Task: estimate the SevenNet-l3i5+D3(BJ) (machine-learned potential) result for a neutral Br-on-Pb antisite (next to 3 Br and 3 I) in trigonal BrI3Pb2 (space group P3m1, trigonal) (24-atom cell, from the pure elements).
Answer: E_form 2.03 eV

Task: estimate the LDA result for neutral interstitial H in orthorhombic GaMg14Mo (space group Amm2, orthorhombic) (32-atom cell, from the pure elements) (remark: doubtful: it includes the strain energy of another functional's geometry).
Answer: E_form -0.54 eV

Task: estimate the MACE-MPA-0 (machine-learned potential) result for the neutral Ru self-interstitial in hexagonal CRuZr2 (space group P6_3/mmc, hexagonal) (32-atom cell, from the pure elements) (remark: doubtful: the cell's symmetry or starting geometry may have kept it from a lower structure).
Answer: E_form 0.62 eV

Task: estimate the PBEsol+D3 result for a neutral N-on-Li antisite in rhombohedral lithium nitrate (LiNO3) (space group R-3c, rhombohedral) (40-atom cell, from the pure elements) (remark: doubtful: it includes the strain energy of another functional's geometry).
Answer: E_form 9.79 eV

Task: estimate the r2SCAN result for a neutral Sn monovacancy (site 2 of 3) in orthorhombic O16Si3Sn9 (space group C222, orthorhombic) (28-atom cell, from the pure elements).
Answer: E_form 3.16 eV

Q: What does PW91 give for a neutral Na-on-Lu antisite in cubic CaLuNa3Se4 (space group P-43m, cubic) (36-atom cell, from the pure elements) (remark: doubtful: it includes the strain energy of another functional's geometry)?
A: The E_form is 4.40 eV.

Task: estimate the WC result for neutral interstitial O in C49 hafnium disilicide (space group Cmcm, orthorhombic) (30-atom cell, Hf-rich) (remark: doubtful: it includes the strain energy of another functional's geometry).
Answer: E_form -1.35 eV

Task: estimate the r2SCAN result for a neutral Ag monovacancy in monoclinic AgAsHgS3 (space group Cc, monoclinic) (36-atom cell, from the pure elements).
Answer: E_form 1.15 eV

Task: estimate the r2SCAN result for a neutral Al monovacancy (6-fold site) in monoclinic Al3N6Sc2Y (space group Cm, monoclinic) (24-atom cell, from the pure elements) (remark: doubtful: it includes the strain energy of another functional's geometry).
Answer: E_form 5.52 eV

Task: estimate the PET-OMat-S (machine-learned potential) result for a neutral Ba vacancy in Ba2CuO2Se (space group P4/mmm) (24-atom cell, from the pure elements).
Answer: E_form 5.81 eV

Task: estimate the LDA result for a neutral Te monovacancy (site 4 of 4) in trigonal Bi4GeTe7 (space group P-3m1, trigonal) (36-atom cell, from the pure elements) (remark: doubtful: it includes the strain energy of another functional's geometry).
Answer: E_form 2.16 eV

Q: What does PBE give for a neutral Ir vacancy in IrO2 (space group P42/mnm) (under +0.75% of biaxial strain in the (001) plane, 24-atom cell, O-rich) (remark: doubtful: it includes the strain energy of another functional's geometry)?
A: The E_form is 0.03 eV.

Task: estimate the MACE-MPA-0+D3(BJ) (machine-learned potential) result for a neutral Se-on-S antisite (site 1 of 2) in Cd5S2SeTe2 (space group Cm) (30-atom cell, from the pure elements).
Answer: E_form 0.10 eV

Task: estimate the PET-OMAD-S (machine-learned potential) result for a neutral Hg vacancy in stannite Cu2HgSiTe4 (space group I-42m) (32-atom cell, from the pure elements).
Answer: E_form 0.72 eV

Q: What does PET-OMat-S (machine-learned potential) give for a neutral In vacancy in InGaN2 (space group P3m1) (36-atom cell, from the pure elements)?
A: The E_form is 5.81 eV.

Q: What does LDA give for a neutral H interstitial in GeSiO4 (space group P-421m) (24-atom cell, from the pure elements) (remark: doubtful: it includes the strain energy of another functional's geometry)?
A: The E_form is 2.38 eV.

Task: estimate the PET-OMat-S (machine-learned potential) result for a neutral Te vacancy in 2H-WTe2 (space group P63/mmc) (24-atom cell, Te-rich) (remark: doubtful: it includes the strain energy of another functional's geometry).
Answer: E_form 2.67 eV

Task: estimate the MACE-MPA-0 (machine-learned potential) result for a neutral W vacancy in a sheet of WSeTe (36-atom cell, from the pure elements).
Answer: E_form 1.33 eV

Task: estimate the SevenNet-l3i5 (machine-learned potential) result for a neutral Hf-on-Ti antisite (site 2 of 2) in monoclinic HfSi8TaTi2 (space group Pm, monoclinic) (24-atom cell, from the pure elements).
Answer: E_form 0.03 eV

Task: estimate the r²SCAN+D3(BJ) result for neutral interstitial H in monoclinic Al2As2GaP (space group Pm, monoclinic) (24-atom cell, from the pure elements) (remark: doubtful: it includes the strain energy of another functional's geometry).
Answer: E_form 1.77 eV

Task: estimate the PET-MAD-S 1.6 (machine-learned potential) result for a neutral Cd monovacancy (site 1 of 5) in monoclinic Cd5Se2Te3 (space group Cm, monoclinic) (30-atom cell, from the pure elements).
Answer: E_form 2.91 eV

Task: estimate the PBEsol result for a neutral Sc-on-Ta antisite (site 2 of 2) in monoclinic O8ScTa2Y (space group P2, monoclinic) (24-atom cell, from the pure elements).
Answer: E_form 4.17 eV

Q: What does PET-OMat-S (machine-learned potential) give for a neutral In-on-Al antisite in trigonal AlInN3Sc (space group P3m1, trigonal) (24-atom cell, from the pure elements)?
A: The E_form is 3.25 eV.

Q: What does PBE give for a neutral N monovacancy (next to 6 Sc) in tetragonal InN4Sc3 (space group P4/mmm, tetragonal) (32-atom cell, from the pure elements) (remark: doubtful: it includes the strain energy of another functional's geometry)?
A: The E_form is 3.63 eV.

Task: estimate the PBEsol result for a neutral Si monovacancy (site 4 of 5) in triclinic CGeSi5Sn (space group P1, triclinic) (32-atom cell, from the pure elements).
Answer: E_form 0.19 eV

Task: estimate the SevenNet-l3i5 (machine-learned potential) result for a neutral Hf-on-Zr antisite in Hf2Zr2C3N (space group R-3m) (32-atom cell, from the pure elements).
Answer: E_form -0.27 eV

Q: What does PBE give for neutral interstitial Li in rhombohedral Al5As3P2 (space group R3m, rhombohedral) (40-atom cell, from the pure elements) (remark: doubtful: it includes the strain energy of another functional's geometry)?
A: The E_form is 0.38 eV.

Q: What does PBEsol give for a neutral S-on-Se antisite in a sheet of S2Se2SnZr (36-atom cell, from the pure elements) (remark: doubtful: it includes the strain energy of another functional's geometry)?
A: The E_form is -0.20 eV.

Q: What does PET-OMAD-S (machine-learned potential) give for a neutral S vacancy in NiS (space group P42/mmc) (32-atom cell, S-rich)?
A: The E_form is 3.24 eV.

Q: What does PBE give for neutral interstitial Cu in rhombohedral Al4Ga3P7 (space group R3m, rhombohedral) (42-atom cell, from the pure elements) (remark: doubtful: it includes the strain energy of another functional's geometry)?
A: The E_form is 1.98 eV.

Q: What does PBE+D4 give for a neutral Al monovacancy (site 3 of 3) in rhombohedral aluminium oxide (Al2O3) (space group R-3, rhombohedral) (40-atom cell, Al-rich) (remark: doubtful: it includes the strain energy of another functional's geometry)?
A: The E_form is 11.13 eV.

Q: What does PBE give for a neutral Sb-on-Ge antisite (site 2 of 2) in trigonal Ge2SbScTe5 (space group P3m1, trigonal) (36-atom cell, from the pure elements) (remark: doubtful: it includes the strain energy of another functional's geometry)?
A: The E_form is 0.73 eV.